Simulation summary

tetragonal CdZnS2 (No. 115), constrained to the CdZnSe2 lattice
functional: GGA-PBEsol
shear modulus (Hill average): 24.60 GPa
Young's modulus (Hill average): 59.72 GPa
elastic constant C11: 71.16 GPa
elastic constant C12: 8.35 GPa
elastic constant C13: 23.76 GPa